DFT results

Task: estimate the r²SCAN+rVV10 result for a freestanding sheet of trigonal HfMo2O8 (hafnium molybdate) (space group P-3m1, no. 164) (1L nanosheet).
Answer: electron effective mass 0.71 m₀

Q: What does PBEsol give for monoclinic Mg2Zn3S4Se (space group Cm, no. 8)?
A: The electron effective mass is 0.19 m₀.

Task: estimate the rVV10 result for triclinic AuCoF6 (space group P-1, no. 2) (remark: doubtful).
Answer: electron effective mass 3.78 m₀

Task: estimate the LDA (VWN) result for cubic ordered Ba0.75Ca0.25O (space group Pm-3m, no. 221).
Answer: electron effective mass 0.52 m₀

Task: estimate the r²SCAN+rVV10 result for monoclinic Mg2TaN3 (space group C2/m, no. 12).
Answer: electron effective mass 0.41 m₀

Q: What does LDA give for CsAsH2 (space group Cm)?
A: The electron effective mass is 0.38 m₀.

Q: What does PBEsol give for SrAgBiSe3 (space group P21/m)?
A: The electron effective mass is 0.24 m₀.

Q: What does PBEsol give for YCuOSe (space group P4/nmm)?
A: The electron effective mass is 0.23 m₀.

Q: What does r2SCAN give for orthorhombic Cd4SeTeS2 (space group Amm2, no. 38)?
A: The electron effective mass is 0.11 m₀.

Task: estimate the PBEsol result for monoclinic HfZr3Pt4Ga2Bi2 (space group C2, no. 5).
Answer: electron effective mass 0.77 m₀

Q: What does r2SCAN give for tetragonal Tl2PtCl4Br2 (space group I4/mmm, no. 139)?
A: The electron effective mass is 0.57 m₀.

Task: estimate the LDA result for tetragonal GaAl4As2Sb3 (space group I-4m2, no. 119).
Answer: electron effective mass 0.18 m₀